Formula, Symmetry, System, Theory, Result, measured
Ti₂ZrBa₃O₉, "Cmmm, orthorhombic", -, r2SCAN meta-GGA, calculated direct band gap 2.557 eV, -
barium manganite, "P6₃mc, hexagonal", +1.5% biaxial strain parallel to (0001), SCAN, maximum spin magnetic moment on a single atom 2.684 Bohr magnetons, "unstrained BaMnO3 (hexagonal, P63/mmc): ordered moment 3 μB (for Mn, 1.8 K)"